DFT results

PBEsol run on orthorhombic Fe₃Ni (space group Immm), at 2 GPa finished: net magnetic moment = 2.05 μB/atom
PBEsol run on trigonal Co₃CuAl₂ (space group P3m1), at 4.5 GPa finished: net magnetic moment = 0.57 μB/atom
MGGAC run on tetragonal MnFeNi₄Ga₂ (space group P4/mmm), +3% uniaxial strain along [001] finished: net magnetic moment = 1.12 μB/atom
PBEsol run on monoclinic CuCoP₂O₇ (space group C2), at 16 GPa (remark: doubtful: the run may have ended in a false, metastable or unconverged electronic or spin state) finished: net magnetic moment = 0.30 μB/atom
PBEsol run on trigonal HfVS₃Te (space group P3m1), +3% biaxial strain in the (0001) plane finished: net magnetic moment = 0.19 μB/atom
PBEsol+SOC run on hexagonal Fe₄PtNi (space group P6/mmm), +2% biaxial strain in the (0001) plane finished: net magnetic moment = 1.51 μB/atom
AM05 run on orthorhombic NiFe₃O₆ (space group Cmmm), -1.5% uniaxial strain along [001] finished: net magnetic moment = 0.42 μB/atom
r2SCAN run on tetragonal Cr₅Ir (space group P4/mmm) (remark: doubtful) finished: net magnetic moment = 0.51 μB/atom
SOGGA11 run on trigonal Hf₃VS₂Se₆ (space group P3m1) finished: net magnetic moment = 0.09 μB/atom
DD-r²SCANH run on cubic LiTiCoSn (space group F4̄3m), on the lattice of LiTiRhSn finished: net magnetic moment = 0.00 μB/atom
r²SCAN+D3(BJ) run on monoclinic V₂Ti₂S₅Se₃ (space group Pm), on the lattice of V2Sn2S5Se3 finished: net magnetic moment = 0.18 μB/atom
LDA run on PtCo3 (space group Pm-3m) finished: net magnetic moment = 1.31 μB/atom